| Compound | System | Functional | Remark | log10 of the reaction rate per free site in s⁻¹ from the gas phase at 1 Torr and 25 °C | log10 of the reaction rate per free site in s⁻¹ from the gas phase at 1 Torr and 250 °C | log10 of the reaction rate per free site in s⁻¹ from the gas phase at 1 Torr and 600 °C | log10 of the elementary-step rate constant in s⁻¹ from the adsorbed state at T = 25 °C | log10 of the elementary-step rate constant in s⁻¹ from the adsorbed state at T = 250 °C | log10 of the elementary-step rate constant in s⁻¹ from the adsorbed state at T = 600 °C |
|---|---|---|---|---|---|---|---|---|---|
| (111) surface of silicon with every outermost atom terminated by a single hydrogen atom | etch step (*Si)Ge(OH)3 + HCl(g) → *SiH + GeCl(OH)3(g) (HCl breaking the last Ge-Si back bond), 1.15 nm² supercell | transition-state theory on HSE06-D3(BJ)//r2SCAN+rVV10 with a ωB97M-V cluster correction | r2SCAN+rVV10 missed its lab check on barriers | -24.3 | -13.3 | -7.3 | -19.7 | -6.2 | 1.0 |